Q: What does HSE06-D3(BJ)//r²SCAN+rVV10 give for methoxo(methyl)bis(methylcyclopentadienyl)hafnium adsorbed on amorphous HfO2 with 6.7 F per nm² (1.19 nm² cell) (remark: not checked against measurements; one patch of a glass that a learned potential made; the slab has a lower form)?
A: The molecular adsorption energy (negative if bound) is -2.20 eV.